DFT results

According to rev-vdW-DF2, a 3-layer stack of WS2 in AbA CaC AcA stacking (sites lettered from the bottom, anions in capitals) (remark: not checked against measurements) has a van der Waals gap between the facing atomic planes of layers 1 and 2 from the bottom of 3.051 Å and a van der Waals gap between the facing atomic planes of layers 2 and 3 from the bottom of 3.056 Å.
According to optB86b-vdW, a 5-layer stack of MoS2 in AbA BaB CbC BaB AbA stacking (sites lettered from the bottom, anions in capitals) (remark: not checked against measurements) has a van der Waals gap between the facing atomic planes of layers 1 and 2 from the bottom of 3.059 Å, a van der Waals gap between the facing atomic planes of layers 2 and 3 from the bottom of 3.038 Å, a van der Waals gap between the facing atomic planes of layers 3 and 4 from the bottom of 3.038 Å and a van der Waals gap between the facing atomic planes of layers 4 and 5 from the bottom of 3.059 Å.
At the rev-vdW-DF2 level, a stack of α-In2Se3-type Ga2Se3 (fourfold side down), α-In2Se3-type Ga2Se3 (fourfold side up) and α-In2Se3-type Ga2Se3 (fourfold side up) (bottom to top) in AbBcA BaCcB CbAaC stacking (sites lettered from the bottom, anions in capitals) (remark: not checked against measurements; rough, as the gap is nearly or fully closed) shows a van der Waals gap between the facing atomic planes of layers 1 and 2 from the bottom of 3.085 Å and a van der Waals gap between the facing atomic planes of layers 2 and 3 from the bottom of 3.203 Å.
According to rev-vdW-DF2, a MoS2/WS2/WS2 trilayer with AbA BaB AcA stacking (bottom to top) (sites lettered from the bottom, anions in capitals, strained to a common lattice) (remark: not checked against measurements) has a van der Waals gap between the facing atomic planes of layers 1 and 2 from the bottom of 3.052 Å and a van der Waals gap between the facing atomic planes of layers 2 and 3 from the bottom of 3.052 Å.
At the DFT (LDA) level, a stack of MoSe2, WSe2 and WSe2 (bottom to top) in AbA BaB AcA stacking (sites lettered from the bottom, anions in capitals, strained to a common lattice) (remark: not checked against measurements) shows a van der Waals gap between the facing atomic planes of layers 1 and 2 from the bottom of 3.059 Å and a van der Waals gap between the facing atomic planes of layers 2 and 3 from the bottom of 3.088 Å.
According to r²SCAN+rVV10, a 3-layer stack of α-In2Se3 (fourfold side down) in AbBcA BaAcB AbBcA stacking (sites lettered from the bottom, anions in capitals) (remark: rough, as the gap is nearly or fully closed) has a van der Waals gap between the facing atomic planes of layers 1 and 2 from the bottom of 3.100 Å and a van der Waals gap between the facing atomic planes of layers 2 and 3 from the bottom of 3.100 Å.
According to r²SCAN+rVV10, a 4-layer stack of BN in Ab Bc Cb Bc stacking (sites lettered from the bottom, anions in capitals) has a van der Waals gap between the facing atomic planes of layers 1 and 2 from the bottom of 3.278 Å, a van der Waals gap between the facing atomic planes of layers 2 and 3 from the bottom of 3.276 Å and a van der Waals gap between the facing atomic planes of layers 3 and 4 from the bottom of 3.286 Å.
At the DFT (LDA) level, a 4-layer MoSe2 homostructure with AbA CaC AcA CbC interlayer registry (sites lettered from the bottom, anions in capitals) (remark: not checked against measurements) shows a van der Waals gap between the facing atomic planes of layers 1 and 2 from the bottom of 3.044 Å, a van der Waals gap between the facing atomic planes of layers 2 and 3 from the bottom of 3.052 Å and a van der Waals gap between the facing atomic planes of layers 3 and 4 from the bottom of 3.044 Å.
According to rev-vdW-DF2, a stack of α-In2Se3-type In2S3 (fourfold side down), α-In2Se3-type In2S3 (fourfold side up) and α-In2Se3-type In2S3 (fourfold side down) (bottom to top) in AbBcA BcAaB AbBcA stacking (sites lettered from the bottom, anions in capitals) (remark: not checked against measurements) has a van der Waals gap between the facing atomic planes of layers 1 and 2 from the bottom of 2.832 Å and a van der Waals gap between the facing atomic planes of layers 2 and 3 from the bottom of 3.005 Å.
According to DFT (LDA), a 4-layer stack of H-MoTe2 in AbA BcB CaC AbA stacking (sites lettered from the bottom, anions in capitals) (remark: not checked against measurements) has a van der Waals gap between the facing atomic planes of layers 1 and 2 from the bottom of 3.331 Å, a van der Waals gap between the facing atomic planes of layers 2 and 3 from the bottom of 3.339 Å and a van der Waals gap between the facing atomic planes of layers 3 and 4 from the bottom of 3.332 Å.
At the rev-vdW-DF2 level, few-layer WSe2 (N = 3) in the AbA BaB AbA configuration (sites lettered from the bottom, anions in capitals) (remark: not checked against measurements) shows a van der Waals gap between the facing atomic planes of layers 1 and 2 from the bottom of 3.176 Å and a van der Waals gap between the facing atomic planes of layers 2 and 3 from the bottom of 3.176 Å.
According to optB86b-vdW, a 3-layer stack of MoSi2N4 in AbBcBbA BcCaCcB CbBaBbC stacking (sites lettered from the bottom, anions in capitals) (remark: not checked against measurements) has a van der Waals gap between the facing atomic planes of layers 1 and 2 from the bottom of 2.987 Å and a van der Waals gap between the facing atomic planes of layers 2 and 3 from the bottom of 2.886 Å.